| Compound | Symmetry | Case | Functional | Remark | Result |
|---|---|---|---|---|---|
| Si | - | nearest-neighbor Cu$_{i}$–Sn$_{Si}$ pair, charge 0, spin 1/2, about C2v symmetry, nucleus: Si with 4 Si at 2.34 to 2.36 Å, 4.77 Å from the atom with the most spin, mean of 2 alike | r2SCAN on HSE06 geometries | probably depends on the cell's size | ∫(ρ↑ − ρ↓) dV over the atom's Voronoi cell 0.022 electrons |
| aqueous conversion of [Ce(C4H4O5)(H2O)6]⁺ (tricapped trigonal prismatic, doublet, ligand bound by 1 alcohol OH and 2 carboxyl O, protonated at coordinated alcohol O) to [Ce(C4H4O5)(H2O)7]⁺ (dodecahedral, doublet, ligand bound by 1 carboxyl O, protonated at alcohol O) | - | balanced by liquid water; ligand, in any protonation state: L-malate | ωB97M-V/SMD//B3LYP-D4 with no outer waters | not checked against measurements | standard Gibbs energy difference (products − reactants) at 25 °C 12.6 kJ/mol |
| c-In$_{2}$O$_{3}$ | - | Mo$_{In}$, charge +1, spin 1, on the In site with 6 O at a mean 2.19 Å, about C2 symmetry, nucleus: Mo with 6 O at 2.01 to 2.16 Å, part of the defect and with the most spin | HSE | transition-metal guests' couplings missed their lab check; the orbital term is left out, and may be large | isotropic ⁹⁵Mo hyperfine coupling a 84.9 MHz; anisotropic ⁹⁵Mo hyperfine constant b (A∥ = a + 2b) -9.66 MHz |
| α-cristobalite SiO$_{2}$(101) slab with 4.9 single Si–OH groups per square nanometer of surface | - | reaction O-Si(OEt)3* + H2O2 → O-Si(OEt)2(OOH)* + EtOH (co-reactant's ligand exchange; following O-H* + Si(OEt)4 → O-Si(OEt)3* + EtOH; the grafted Si is bonded to one O of the surface), 1.63 nm² cell | HSE06-D3(BJ)//r2SCAN+rVV10 | r2SCAN+rVV10 missed its lab check on barriers; a lower path may exist | barrier height ΔE‡ referenced to the adsorbed reactant state 1.22 eV; ΔE‡ relative to separated reactants 0.60 eV; reverse energy barrier from the product state before desorption 0.97 eV; overall energy barrier including desorption (largest rise from any state to a subsequent one) 1.22 eV |
| SiC | P6$_{3}$mc | Sn_Si at the C core of the vacancy-type Frank partial, 4H polytype, Burgers vector 1/4[0001], line along ⟨11-20⟩, fault plane (0001), lowest core structure found, one defect per 12.3 Å of line | r²SCAN | - | shortest interatomic distance from Sn in the bulk crystal (charge state 0) 2.09 angstrom; Löwdin partial charge of Sn in the bulk for the 0 charge state 1.09 e; ΔV$_{rel}$ (bulk, q = 0) 9.6 Å³ |
| the reaction Rh(acac)(cod)* → Rh(cod)* + acac* on Rh(211) precovered with 11.2 B per nm² | - | 1.78 nm² cell, acac: acetylacetonate, cod: 1,5-cyclooctadiene | optB88-vdW//rev-vdW-DF2 | the same calculation in rev-vdW-DF2 missed its lab check on clean surfaces' barriers; the clean surface was searched harder than the layer; it binds differently on the clean surface | TS energy shift, covered minus clean surface, gas-referenced 0.59 eV |
| W_Ga defect near the interface between amorphous HfO$_{2}$ and the amorphous InGaZnO$_{4}$ beneath it | - | 1.4 Å into the amorphous InGaZnO4 from interface 1 | HSE | one site in one model; one charge is only metastable; the glass itself may hold the carrier; includes a wider rearrangement of the stack | (+3/+2) charge transition level above the VBM of amorphous InGaZnO$_{4}$ 3.46 eV |
| hydroxylated monoclinic HfO2(-111), with 2.3 terminal OH and 2.3 bridging OH per nm² | - | band of the O-H stretch of hydrogen-bonded OH bonded to two Hf (one mode per cell) at the reacting site after the step O-H* + SiH3(NSi2H6) → O-SiH3* + disilazane, 1.3 nm² cell | rev-vdW-DF2 | such values missed their lab check in r2SCAN+rVV10; the product may have lower forms | harmonic frequency 3054 cm^-1 |
| PtAl2 | Fm-3m | free-standing 0.83 nm thick (110) film, 4 atomic layers, 300 K, current along [1-10] | PBEsol + non-self-consistent spin-orbit coupling on rescaled r2SCAN geometries | not checked against measurements | width-normalised ballistic conductance for a chemical potential shift of -0.2 eV 6.22 G₀/nm; width-normalised ballistic conductance for a chemical potential shift of -0.1 eV 6.68 G₀/nm; width-normalised ballistic conductance for a chemical potential shift of +0.1 eV 6.29 G₀/nm; width-normalised ballistic conductance for a chemical potential shift of +0.2 eV 6.24 G₀/nm |
| GaAs | - | nearest-neighbor Li$_{i}$–Mg$_{Ga}$ pair, charge 0, C2v symmetry, local vibrational mode: the 6th highest of 6 | r²SCAN | may lie within the host's longitudinal optical band | fraction of the mode's kinetic energy localized on the defect's Mg atom 0.63; squared amplitude of the normalised mass-weighted eigenvector on one As atom at a distance of 2.48 Å from the defect Li 0.12; squared amplitude of the normalised mass-weighted eigenvector on one As atom at a distance of 2.49 Å from the defect Li 0.12; displacement angle θ relative to ⟨110⟩ (defect Mg) 0 degrees |
| an intermediate of the gas-phase ligand exchange MoBr4 + AlI3 → MoBr3I + AlBrI2 | - | triplet, with both the old and the new bonds | PW6B95-D3(BJ)//ωB97X-D3(BJ) | not checked against measurements | enthalpy at 298 K with respect to the infinitely separated reactants -83.9 kJ/mol |
| gaseous SeF4 | - | name: selenium tetrafluoride | binary-encounter-Bethe (BEB) theory on G0W0 levels//ωB97X-D3(BJ) | not checked against measurements | electron impact energy at maximum σ$_{ion}$ 112 eV |
| Sc(Me-amd)3 adsorbed on Sc/Si-terminated ScSi(010) (axes c < a < b) | - | Me-amd: N,N'-dimethylacetamidinate | detailed balance with unit sticking on r2SCAN+rVV10//rev-vdW-DF2 | the same calculation in rev-vdW-DF2 missed its lab check on binding energies | log10 of the desorption rate constant in s⁻¹ at 200 °C -21.1; log10 of the desorption rate constant in s⁻¹ at 300 °C -13.4; log10 of the desorption rate constant in s⁻¹ at 400 °C -8.0 |
| tetragonal rutile SnO$_{2}$ | - | nearest-neighbor Zn$_{Sn}$–Ta$_{Sn}$ pair, charge +1, spin 1, about C1 symmetry, nucleus: Sn with 6 O at 2.01 to 2.15 Å, 2.15 Å from the atom with the most spin, mean of 2 alike | DD-PBE0 on HSE06 geometries | - | ∫(ρ↑ − ρ↓) dV over the atom's Voronoi cell -0.006 electrons |
| single adsorbed cobalt atom on (110)-oriented molybdenum strained 1.5% in biaxial tension | - | - | r2SCAN+rVV10 | functionals disagree on its spin | nearest-neighbor Mo distance at the lowest-energy site 2.38 angstrom; Δz from the clean surface's topmost atom, at the most stable binding site 1.74 angstrom; q$_{Bader}$ at the most stable adsorption site -0.29 e; adatom local spin magnetic moment, magnitude, by Hirshfeld analysis at the energetically most favorable site 1.98 μ_B |
| clean (010) face of orthorhombic NiSi (Pnma, shortest axis b) | - | C atom (bonded to 3 C) of intact adsorbed Ru(EtCp)2, coverage 0.44 per nm² | r2SCAN+rVV10 | the thin slab distorts; the surface is metastable, as it has a lower form; partly dissociated, with a bond stretched by over 18% | d$_{min}$(C–C) 1.37 angstrom; largest bond length d(C–C) 1.49 angstrom; vertical offset Δz from the highest non-H atom of the pre-adsorption surface 2.8 angstrom |